Simulation summary

PtNiCuAl (#47) / PET-OMat-S (machine-learned potential) (remark: without LO-TO splitting) / highest Γ-point phonon frequency 290 cm⁻¹
YRu (#221) / HSE06 hybrid DFT (remark: without LO-TO splitting) / highest Γ-point phonon frequency 168 cm⁻¹
HgZn6Te7 (#160) / Stillinger-Weber (force field) (remark: without LO-TO splitting) / highest Γ-point phonon frequency 277 cm⁻¹
Ag6PO5Br (#216) / DFT (PBEsol) (remark: without LO-TO splitting) / highest Γ-point phonon frequency 943 cm⁻¹